Calculated properties

Task: estimate the PBE+D3(BJ) result for an atomically thin sheet of GaIn3SSe3 (Pm) (2 layers) (remark: doubtful).
Answer: ionization potential 5.67 eV

Task: estimate the MACE-MPA-0 (machine-learned potential) result for a neutral O vacancy in rutile SnO2 (P42/mnm) (under +3% of biaxial strain in the (001) plane, 24-atom cell, O-rich).
Answer: defect formation energy 4.28 eV

Q: What does PBEsol give for the (1 0 0) face of GeSi5 (Imm2) (5.8 Å film, hydrogen-capped)?
A: The ionization potential is 4.72 eV.

Task: estimate the PBEsol result for a neutral Co-on-Sn antisite defect in CoRu2Sn (Fm-3m) (32-atom cell).
Answer: mean outward shift of the defect site's first shell of neighbours -0.140 Å and largest shift of a host atom 0.371 Å

Task: estimate the LDA (VWN) result for a sheet of CaSiTe3 (R3m) (2 layers).
Answer: density of states within about 0.2 eV of the Fermi level 0.684 states/eV per atom

Q: What does PBEsol give for neutral interstitial F in tetragonal zinc difluoride (24-atom cell)?
A: The largest shift of a host atom is 0.928 Å.

Task: estimate the PET-MAD-S 1.6 (machine-learned potential) result for the (0 0 1) face of rock-salt titanium mononitride (4.2 Å film).
Answer: surface energy 1.52 J/m²

Q: What does r2SCAN give for the (1 0 0) face of AlN6Sc5 (C2/m) (6.6 Å film)?
A: The ionization potential is 3.37 eV.

Task: estimate the MACE-MPA-0 (machine-learned potential) result for a neutral Fe vacancy in B2 CoFe (Pm-3m) (32-atom cell, Fe-rich).
Answer: defect formation energy 1.98 eV

Task: estimate the PBE result for the (11-20) face of AlN2Sc (R-3m) (6.1 Å film).
Answer: mean distance to the nearest neighbour 1.938 Å, distance between the film's outermost nuclei 4.747 Å and shortest distance between two atoms 1.879 Å

Task: estimate the PBEsol result for AlAs2Ga3PSb (Cm).
Answer: density 4.775 g/cm³, mean distance to the nearest neighbour 2.426 Å, lattice constant a 13.41 Å, lattice constant b 4.050 Å, lattice constant c 7.005 Å and β of the conventional cell 100.1 °

Q: What does PBEsol give for an atomically thin sheet of Se8Sn3Zr?
A: The electron affinity is 5.77 eV.